DD-r²SCAN gives arsenic on the oxygen site (As<sub>O</sub>) in monoclinic ZrO<sub>2</sub> (P2<sub>1</sub>/c) (O sublattice position coordinated by 3 Zr atoms, mean separation 2.09 Å, total spin magnetization 1 μB (charge state 0), 0 μB (charge state -1)) (remark: it has rearranged away from the named sites; one charge is never the lowest (negative U); such values missed their lab check) a Franck–Condon energy E<sub>FC</sub> in final charge state 0, from the ground-state geometry of initial charge state -1 of 0.90 eV, a S (q = 0, from the q = -1 geometry) of 22, an effective mode energy in charge state 0, one-dimensional 0/-1 configuration coordinate of 33 meV, a Franck–Condon energy E<sub>FC</sub> in final charge state -1, from the ground-state geometry of initial charge state 0 of 0.92 eV, a S (q = -1, from the q = 0 geometry) of 22 and an effective mode energy in charge state -1, one-dimensional 0/-1 configuration coordinate of 35 meV. HSE06 hybrid DFT gives a complex of a vacancy on the oxygen sublattice and aluminum on the gallium site (V<sub>O</sub>–Al<sub>Ga</sub>) in beta-Ga<sub>2</sub>O<sub>3</sub> (O site with 3 Ga neighbours at a mean 1.91 Å and Ga site with 6 O neighbours at a mean 2.00 Å, magnetic moment 0 μ_B at q = +2 and 1 μ_B at q = +1, metastable configuration at q = +2) (remark: one charge is never the lowest (negative U); the pair isn't bound at some charges; such values missed their lab check) a Franck–Condon energy E<sub>FC</sub> in final charge state +2, from the ground-state geometry of initial charge state +1 of 1.86 eV. r2SCAN meta-GGA predicts that aluminum on the carbon site (Al<sub>C</sub>) in 4H-SiC (at the k site of the C sublattice, magnetization 1 μB (charge state +2) and 2 μB (charge state +1), metastable geometry in charge state +1) (remark: the same atoms are lower as another defect; a lower electronic state was found; the spin is unsure; such values missed their lab check) has a Franck–Condon energy E<sub>FC</sub> in final charge state +2, from the ground-state geometry of initial charge state +1 of 0.56 eV, a S (q = +2, from the q = +1 geometry) of 15, an effective mode energy in charge state +2, one-dimensional +2/+1 configuration coordinate of 34 meV, a Franck–Condon energy E<sub>FC</sub> in final charge state +1, from the ground-state geometry of initial charge state +2 of 0.99 eV, a S (q = +1, from the q = +2 geometry) of 35 and an effective mode energy in charge state +1, one-dimensional +2/+1 configuration coordinate of 26 meV. DD-r²SCAN predicts that nitrogen on the oxygen site (N<sub>O</sub>) in HfSiO<sub>4</sub> (I4<sub>1</sub>/amd) (spin state with total moment 1 μB for defect charge +2 and 0 μB for defect charge +1, metastable form of the defect at charge +1) (remark: one charge is never the lowest (negative U); the same atoms are lower as another defect; such values missed their lab check) has a Franck–Condon energy E<sub>FC</sub> in final charge state +2, from the ground-state geometry of initial charge state +1 of 1.34 eV, a S (q = +2, from the q = +1 geometry) of 28, an effective mode energy in charge state +2, one-dimensional +2/+1 configuration coordinate of 41 meV, a Franck–Condon energy E<sub>FC</sub> in final charge state +1, from the ground-state geometry of initial charge state +2 of 1.40 eV, a S (q = +1, from the q = +2 geometry) of 29 and an effective mode energy in charge state +1, one-dimensional +2/+1 configuration coordinate of 42 meV. HSE06 hybrid DFT predicts that Li on Ga's site next to Sc on Ga's site in wurtzite GaN (P63mc) (net spin 3 μB at charge +1 and 2 μB at charge 0) (remark: the same atoms are lower as another defect; the spin is unsure; from an extrapolated curve; such values missed their lab check) has a Franck–Condon energy E<sub>FC</sub> in final charge state +1, from the ground-state geometry of initial charge state 0 of 0.54 eV and a S (q = +1, from the q = 0 geometry) of 14. HSE06 hybrid DFT predicts that nitrogen on the oxygen site (N<sub>O</sub>) in bixbyite In<sub>2</sub>O<sub>3</sub> (Ia-3) (total magnetization (μB): 2 for q = +3, 1 for q = +2) (remark: from an extrapolated curve; such values missed their lab check) has a Franck–Condon energy E<sub>FC</sub> in final charge state +2, from the ground-state geometry of initial charge state +3 of 1.40 eV and a S (q = +2, from the q = +3 geometry) of 45. HISS gives carbon on the sulfur site (C<sub>S</sub>) in tungstenite (WS<sub>2</sub>) (P6<sub>3</sub>/mmc) (total magnetization (μB): 1 for q = -1, 0 for q = -2) (remark: an unsure charge correction; such values missed their lab check) a Franck–Condon energy E<sub>FC</sub> in final charge state -1, from the ground-state geometry of initial charge state -2 of 0.14 eV, a S (q = -1, from the q = -2 geometry) of 6.6, an effective mode energy in charge state -1, one-dimensional -1/-2 configuration coordinate of 21 meV, a Franck–Condon energy E<sub>FC</sub> in final charge state -2, from the ground-state geometry of initial charge state -1 of 0.16 eV, a S (q = -2, from the q = -1 geometry) of 7.0 and an effective mode energy in charge state -2, one-dimensional -1/-2 configuration coordinate of 24 meV. r2SCAN meta-GGA predicts that C on La's site in hexagonal La2O3 (P-3m1) (net spin 1 μB at charge 0 and 0 μB at charge -1, in a metastable form at charge 0) (remark: it has rearranged away from the named sites; one charge is never the lowest (negative U); such values missed their lab check) has a Franck–Condon energy E<sub>FC</sub> in final charge state 0, from the ground-state geometry of initial charge state -1 of 1.64 eV and a Franck–Condon energy E<sub>FC</sub> in final charge state -1, from the ground-state geometry of initial charge state 0 of 1.80 eV. HSE06 hybrid DFT gives molybdenum on the cadmium site (Mo<sub>Cd</sub>) in CdTe (total magnetization (μB): 2 for q = +2, 3 for q = +1) (remark: such values missed their lab check) a Franck–Condon energy E<sub>FC</sub> in final charge state +2, from the ground-state geometry of initial charge state +1 of 0.36 eV, a S (q = +2, from the q = +1 geometry) of 42, an effective mode energy in charge state +2, one-dimensional +2/+1 configuration coordinate of 8 meV, a Franck–Condon energy E<sub>FC</sub> in final charge state +1, from the ground-state geometry of initial charge state +2 of 0.37 eV, a S (q = +1, from the q = +2 geometry) of 40 and an effective mode energy in charge state +1, one-dimensional +2/+1 configuration coordinate of 9 meV. HSE06 hybrid DFT predicts that a complex of interstitial chlorine and tin at a substitutional site (Cl<sub>i</sub>–Sn<sub>Si</sub>) in Si (total magnetization (μB): 0 for q = +1, 1 for q = 0) (remark: the pair isn't bound at some charges; depends on the cell's size; from an extrapolated curve; such values missed their lab check) has a Franck–Condon energy E<sub>FC</sub> in final charge state 0, from the ground-state geometry of initial charge state +1 of 0.03 eV and a S (q = 0, from the q = +1 geometry) of 2.4. r2SCAN meta-GGA predicts that a complex of a vacancy on the oxygen sublattice and copper on the zinc site (V<sub>O</sub>–Cu<sub>Zn</sub>) in ZnO (total magnetization (μB): 1 for q = +2, 0 for q = +1) (remark: such values missed their lab check) has a Franck–Condon energy E<sub>FC</sub> in final charge state +2, from the ground-state geometry of initial charge state +1 of 0.70 eV, a S (q = +2, from the q = +1 geometry) of 19, an effective mode energy in charge state +2, one-dimensional +2/+1 configuration coordinate of 31 meV, a Franck–Condon energy E<sub>FC</sub> in final charge state +1, from the ground-state geometry of initial charge state +2 of 0.55 eV, a S (q = +1, from the q = +2 geometry) of 19 and an effective mode energy in charge state +1, one-dimensional +2/+1 configuration coordinate of 22 meV. r2SCAN meta-GGA predicts that Nb on Hf's site next to Si on Hf's site in monoclinic HfO2 (P21/c) (net spin 2 μB at charge -1 and 1 μB at charge -2, in a metastable form at charge -2) (remark: from an extrapolated curve; such values missed their lab check) has a Franck–Condon energy E<sub>FC</sub> in final charge state -2, from the ground-state geometry of initial charge state -1 of 0.62 eV and a S (q = -2, from the q = -1 geometry) of 17. HISS predicts that a vacancy on the germanium sublattice (V<sub>Ge</sub>) in hexagonal GeO<sub>2</sub> (spin state with total moment 1 μB for defect charge -1 and 0 μB for defect charge -2, metastable form of the defect at charge -1) (remark: one charge is never the lowest (negative U); such values missed their lab check) has a Franck–Condon energy E<sub>FC</sub> in final charge state -1, from the ground-state geometry of initial charge state -2 of 2.41 eV and a Franck–Condon energy E<sub>FC</sub> in final charge state -2, from the ground-state geometry of initial charge state -1 of 1.84 eV. HISS gives manganese on the aluminum site (Mn<sub>Al</sub>) in sapphire (Al<sub>2</sub>O<sub>3</sub>) (total magnetization (μB): 4 for q = 0, 5 for q = -1) (remark: such values missed their lab check) a Franck–Condon energy E<sub>FC</sub> in final charge state 0, from the ground-state geometry of initial charge state -1 of 1.73 eV, a S (q = 0, from the q = -1 geometry) of 27, an effective mode energy in charge state 0, one-dimensional 0/-1 configuration coordinate of 56 meV, a Franck–Condon energy E<sub>FC</sub> in final charge state -1, from the ground-state geometry of initial charge state 0 of 1.84 eV, a S (q = -1, from the q = 0 geometry) of 32 and an effective mode energy in charge state -1, one-dimensional 0/-1 configuration coordinate of 52 meV. r2SCAN meta-GGA predicts that a complex of hafnium on the silicon site and germanium on the silicon site (Hf<sub>Si</sub>–Ge<sub>Si</sub>) in β-Si<sub>3</sub>N<sub>4</sub> (P6<sub>3</sub>/m) (spin state with total moment 1 μB for defect charge -1 and 0 μB for defect charge -2, metastable form of the defect at charge -1) (remark: it has rearranged away from the named sites; one charge is never the lowest (negative U); such values missed their lab check) has a Franck–Condon energy E<sub>FC</sub> in final charge state -1, from the ground-state geometry of initial charge state -2 of 1.32 eV and a Franck–Condon energy E<sub>FC</sub> in final charge state -2, from the ground-state geometry of initial charge state -1 of 1.27 eV. r2SCAN meta-GGA predicts that an oxygen divacancy (V<sub>O</sub>–V<sub>O</sub>) in ordered Hf<sub>0.5</sub>Zr<sub>0.5</sub>O<sub>2</sub> (Pc) (first O site with 2 Hf and 2 Zr neighbours (average 2.19 Å), second O site with 2 Hf and 2 Zr neighbours (average 2.19 Å), total moment 0 μB in the 0 charge state and 1 μB in the -1 state, 0 state in a metastable structure) (remark: one charge is never the lowest (negative U); from an extrapolated curve; such values missed their lab check) has a Franck–Condon energy E<sub>FC</sub> in final charge state -1, from the ground-state geometry of initial charge state 0 of 0.60 eV and a S (q = -1, from the q = 0 geometry) of 15.